Simulation summary

crystal	space group	theory	volume per atom [Å^3/atom]
C15LiNb12S6Ta6	P31m	r2SCAN	13.0